DFT results

HfAl₂O₅ in the amorphous state, reaction Hf-O + H2 → Hf-H + H-O of one molecule with one Hf-O bond, at one 2.09 Å bond picked for a low transition state, with the attacked Hf bonded to 6 O, and the leaving O to 2 Al and 1 Hf at angles of 99° and 111° to the bond, at the transition state by r²SCAN+rVV10 (remark: a learned potential made the glass; other bonds change too; the attacked bond doesn't fully break) -> Bader charge on the attacked Hf atom 2.66 e, partial charge (Bader) on the leaving O -1.49 e, atoms-in-molecules (AIM) net charge of the molecule's attacking hydrogen -0.67 e, AIM charge on the hydrogen atom being transferred 0.58 e